Calculated properties

- Pt8Te7Se (R3m, No. 160): SG4 (remark: doubtful: it includes the strain energy of another functional's geometry) enthalpy of mixing ΔH_mix from the R-3m end members PtTe and PtSe 1.672 meV per atom